Computed values

Task: estimate the PBEsol on r2SCAN geometries result for slip by 1/3[-1-123] on (11-22) in Ti in P63/mmc (remark: not checked against measurements).
Answer: unstable stacking fault energy (relaxed only along the normal) 1147 mJ/m²

Task: estimate the PBEsol result for Cd:Hf₀.₅Zr₀.₅O₂ in the antipolar Pbca phase, 3.12 cation% Cd, with compensating V_O on 1.56% of O sites (0 GPa, Zr₁₆Hf₁₅CdO₆₃ quasirandom supercell, single configuration) (remark: not checked against measurements).
Answer: energy relative to the polar Pca21 phase -12.0 meV per formula unit

Task: estimate the PBE0-D3(BJ) on r2SCAN+rVV10 geometries result for the reaction Si-O + H2O → Si-OH + H-O of one molecule with one Si-O bond in amorphous La₂Si₂O₇ network (at a representative 1.64 Å Si–O bond, with the attacked Si coordinated by 4 O, and the leaving O by 1 Si and 2 La at 95° and 118° to that bond) (remark: not checked against measurements; a learned potential made the glass; other bonds change too; the search is unsure in glasses with a metal).
Answer: energy of the molecule beside the bond before it reacts (relative to the free gas and the empty glass) -0.28 eV

Q: What does HSE06 give for interstitial O in amorphous In-Ga oxide (In:Ga = 3:1) (at a site where it rests at charge 0 as a peroxide ion, with O bonded to In at 2.11 Å, In at 2.13 Å, and O bonded to In at 2.12 Å, Ga at 2.14 Å, Fermi level at the conduction band minimum, against ½O2) (remark: a learned potential made the glass; not checked against measurements, and a related check on crystals missed; one site in one model)?
A: The formation energy (charge -2) is -0.17 eV.

Q: What does ωB97M-V with measured sublimation enthalpies and rev-vdW-DF2's formation energy of the solid give for the reaction 3 Ir(C2H4)2Cp(g) + 1/2 Si2Cl6(g) + 3 H2(g) → Ir3Si(s) + 3 CpH(g) + 6 C2H4(g) + 3 HCl(g) (remark: this method missed its lab check)?
A: The reaction enthalpy at 298 K is 0.93 eV.

Task: estimate the a collision-limit estimate on ωB97M(2)//PBE0-D3(BJ) result for the gas-phase reaction Li(triaz) → Li + triaz (triaz: 1,3-diisopropyltriazenido) (remark: not checked against measurements).
Answer: log10 of an upper bound on the high-pressure rate constant in s⁻¹ (200 °C) -23.3, log10 of an upper bound on the high-pressure rate constant in s⁻¹ (300 °C) -16.2 and log10 of an upper bound on the high-pressure rate constant in s⁻¹ (400 °C) -11.3

Q: What does HSE06 on r2SCAN+rVV10 geometries give for antipolar orthorhombic (Pbca) HfO2 with Si on 12.5% of the cation sites, with the dopants filling adjacent cation planes in turn, normal to the polar phase's a axis (σ = 0, Hf₂₈Si₄O₆₄ supercell) (remark: not checked against measurements)?
A: The calculated band gap (counting any defect levels) is 5.46 eV.

Q: What does rev-vdW-DF2//r2SCAN+rVV10 give for AlMe2Cl adsorbed on fluorinated α-Al2O3(0001), with 5.1 terminal F and 5.1 bridging F per nm² (coverage 0.73 per nm², intact) (remark: not checked against measurements)?
A: The adsorption energy (against half a free [AlMe2Cl]2 molecule) is -0.91 eV.